DFT results

## Li2HgSiS3Se (Cc)
OFR2 results
remark: doubtful: it includes the strain energy of another functional's geometry
energy measured from that of the Cm ordering with an unlike-pair fraction of 67%: 9.113 meV/atom